{"formula": "Ag7Sn2 intermetallic", "sg": "P-3m1", "xc": "r2SCAN meta-GGA", "calculated energy gap [eV]": 0.00}
{"formula": "Pb3ZnS4", "sg": "R-3m", "xc": "PET-MAD-S 1.6 (machine-learned potential)", "lowest q = 0 optical phonon frequency ν_opt (minus sign if imaginary) [cm⁻¹]": 19.12}
{"formula": "VZnGa2", "sg": "I-4m2", "case": "-1.2% uniaxial strain along [001]", "xc": "vdW-DF3-opt2", "DOS near EF (about ±0.2 eV) [states/eV per atom]": 0.522, "average band velocity magnitude at EF [10⁵ m/s]": 3.512, "strain energy [meV/atom]": 1.274, "uniaxial stress (tension positive) [GPa]": -2.350}
{"formula": "CuGeF4", "sg": "C2/c", "xc": "HSE06 hybrid DFT", "highest spin moment of any atom [μ_B]": 0.822}
{"formula": "TaVZr2Se8", "sg": "P-1", "xc": "PET-OMat-S (machine-learned potential)", "remark": "doubtful: it includes the strain energy of another functional's geometry", "formation enthalpy [eV atom⁻¹]": -1.02}
{"formula": "UNi6Ge6", "sg": "P6/mmm", "xc": "HSE12", "calculated energy gap [eV]": 0.00}
{"formula": "β-GaSe", "experimental value": "band gap 2.09 eV (hexagonal)", "xc": "HSE06+D3", "calculated energy gap [eV]": 1.92}
{"formula": "B19 MoIr", "sg": "Pmma", "xc": "WC", "DOS near EF (about ±0.2 eV) [states/eV per atom]": 0.679, "average band velocity magnitude at EF [10⁵ m/s]": 5.423}
{"formula": "B20 CoSi", "case": "+3% equibiaxial strain in (110), other strain components zero", "xc": "DFT (PBEsol)", "strain energy [meV/atom]": 30.39, "mean in-plane stress σ∥ (positive = tensile) [GPa]": 14.37}
{"formula": "K2HgF6", "sg": "Fm-3m", "xc": "PET-MAD-S 1.6 (machine-learned potential)", "remark": "without LO-TO splitting", "highest Γ-point phonon frequency [cm⁻¹]": 476}
{"formula": "SnH3Br", "sg": "Cmc2_1", "xc": "HSE06+D3", "calculated energy gap [eV]": 5.00}
{"formula": "Sr2FeO3H", "sg": "Immm", "xc": "DFT (PBEsol)", "calculated energy gap [eV]": 0.00}
{"formula": "V3Fe4 intermetallic", "sg": "I4/mmm", "xc": "mBEEF", "remark": "doubtful", "DOS near EF (about ±0.2 eV) [states/eV per atom]": 0.470, "spin polarization around the Fermi energy [%]": 4.61, "highest spin moment of any atom [μ_B]": 2.409}
{"formula": "uranium platinum phosphide UPtP2", "sg": "P4/nmm", "xc": "DFT (PBEsol)", "magnetic moment per atom [μB/atom]": 0.16}
{"formula": "FeNi2Au intermetallic", "sg": "R-3m", "case": "+0.75% (0001) biaxial strain", "xc": "PBEsol+DMFT", "max. long-lived d moment (PM state) [μ_B]": 2.605, "maximum short-time (τ = 0) d-shell moment [μ_B]": 2.804}
{"formula": "scandium aluminum tungsten oxide Sc3Al3WO12", "sg": "R3", "xc": "DFT-LDA", "calculated energy gap [eV]": 3.43}
{"formula": "LaLuCu2O4", "sg": "P-3m1", "xc": "DFT (PBEsol)", "remark": "without LO-TO splitting", "highest Γ-point phonon frequency [cm⁻¹]": 721}
{"formula": "Ti2Ni4SnGa intermetallic", "sg": "P4/mmm", "xc": "PET-OMat-S (machine-learned potential)", "remark": "without LO-TO splitting", "highest Γ-point phonon frequency [cm⁻¹]": 254}
{"formula": "CrW3C2N2", "sg": "P-6m2", "xc": "DFT (PBEsol)", "reflectivity at 589 nm [%]": 55.48, "optical constant n at 589 nm": 3.436, "optical constant n at 193 nm": 2.071}
{"formula": "mercury zinc sulfide HgZn3S4", "sg": "P3m1", "case": "+1% (0001) biaxial strain", "xc": "r2SCAN meta-GGA", "effective mass of electrons [m₀]": 0.16}
{"formula": "Cr4Mn2CAs", "sg": "P-3m1", "xc": "r2SCAN meta-GGA", "formation enthalpy [eV atom⁻¹]": 0.44}
{"formula": "magnesium copper titanium sulfide MgCu2TiS4", "sg": "I-4", "xc": "r2SCAN meta-GGA", "volume per atom [A^3/atom]": 19.6}
{"formula": "barium hafnium tin oxide BaHfSn2O6", "sg": "P4mm", "xc": "r2SCAN meta-GGA", "volume per atom [A^3/atom]": 14.1}
{"formula": "KHBr2", "sg": "I4/mcm", "xc": "BEEF-vdW", "formation enthalpy [eV atom⁻¹]": -1.13}
{"formula": "Au2InBi intermetallic", "sg": "Pmmm", "xc": "PET-OMat-S (machine-learned potential)", "isotropic shear modulus μ (Hill approximation) [GPa]": 8.11, "Hill-averaged Young's modulus [GPa]": 23.23, "Poisson's ratio (Voigt–Reuss–Hill average)": 0.433, "longitudinal wave velocity of the polycrystalline aggregate [km/s]": 2.406, "polycrystalline shear wave velocity [km/s]": 0.828, "θD from the mean sound velocity [K]": 95.61}
{"formula": "scandium bismuth telluride Sc3BiTe2", "sg": "Immm", "xc": "DFT-LDA", "remark": "doubtful: it includes the strain energy of another functional's geometry", "formation enthalpy [eV atom⁻¹]": -1.05}
{"formula": "PI5", "sg": "P4/nmm", "case": "at 2 GPa", "xc": "HSE06+D3(BJ)", "calculated energy gap [eV]": 0.00}
{"formula": "calcium gallium oxide Ca3Ga2O6", "sg": "I4/mmm", "xc": "DFT-LDA", "volume per atom [A^3/atom]": 11.9}
{"formula": "NpB2Si", "sg": "R-3m", "xc": "PET-OMat-S (machine-learned potential)", "volume per atom [A^3/atom]": 15.0}
{"formula": "BaPbSeTe", "sg": "R3m", "xc": "HSE06 hybrid DFT", "formation enthalpy [eV atom⁻¹]": -1.33}
{"formula": "WAl4", "sg": "I4/m", "xc": "PET-MAD-S 1.6 (machine-learned potential)", "remark": "doubtful: the cell is unstable against strain in DFT", "c44 [GPa]": 101.1, "Poisson's ratio (Voigt–Reuss–Hill average)": 0.226, "longitudinal wave velocity of the polycrystalline aggregate [km/s]": 6.159, "polycrystalline shear wave velocity [km/s]": 3.663, "θD from the mean sound velocity [K]": 488.9}
{"formula": "silver cobalt iridium telluride Ag4Co3IrTe8", "sg": "R-3m", "case": "-2% (0001) biaxial strain", "xc": "DFT (PBEsol)", "volume per atom [A^3/atom]": 23.9}